Computed values

Crystal  Symmetry  System  Method  Mean tensile surface stress (τ_11 + τ_22)/2 [N/m]
TiP-type ZrAs(10-11) slab  -  terminated by half a plane of As over As and Zr  r2SCAN  0.9
LuCuSi(10-10) slab  P6_3/mmc  terminated by half a plane of Lu over CuSi  r2SCAN  -0.3